Computed values

We ran r2SCAN+rVV10 on polar orthorhombic (Pca21) HfO2 with Dy on 6.25% of the cation sites and compensating vacancies on 1.56% of the O sites (stress-free, one quasi-random Hf30Dy2O63 cell, uniform polarization reversal with oxygen crossing the cation planes, through Pbcm) (remark: 4f levels left out) and found that its average volume per cation in the transition-state structure is 32.79 Å^3 and its theoretical Eg (at the transition state) is 3.76 eV. We ran r2SCAN meta-GGA on an In atom (bonded to 5 O; 3.44 Å from the defect) at an O vacancy holding one H (charge +1; as H on metal; the missing O was bonded to 3 In and 1 Zn; nearest metals In at 2.0 Å, In at 2.2 Å, Zn at 2.2 Å, In at 2.7 Å and In at 3.5 Å) in amorphous 5:1:3 indium-gallium-zinc oxide (remark: not checked against measurements; a learned potential made the glass; without the cell's charged background, about 0.2 eV higher per unit of positive charge; with the core hole its sign may differ) and found that its initial-state In 1s core-level shift (CLS) from the mean In binding energy in the defect-free film is -0.37 eV and its defect-induced initial-state shift in the In 1s binding energy of the same atom is -0.04 eV. When polar orthorhombic (Pca21) ZrO2 with Y on 3.12% of the cation sites, Sc on 3.12% of the cation sites and compensating vacancies on 1.56% of the O sites (stress-free, one quasi-random Zr30YScO63 cell) is calculated with r2SCAN meta-GGA (remark: not checked against measurements), the polycrystalline bulk modulus in the Hill approximation is 202 GPa and the Hill average of the shear modulus, μH is 99 GPa. When an Al substitutional on Hf (AlHf) in monoclinic HfO₂ (spin-polarized, total moment 1 μB at charge state 0 and 0 μB at charge state -1) is calculated with HISS (remark: the same atoms are lower as another defect; the carrier changes its orbital on the way; the host also self-traps holes; from an extrapolated curve; such barriers missed their lab check, and real ones can be far lower), the classical hole trapping barrier from configuration-coordinate potential energy curves, defect charge -1 before capture is 0.00 eV.